Calculated properties

Compound, Space group, Functional, Calculated least direct gap [eV]
Ag4Mn3O8, "R32, #155", HSE06, 2.03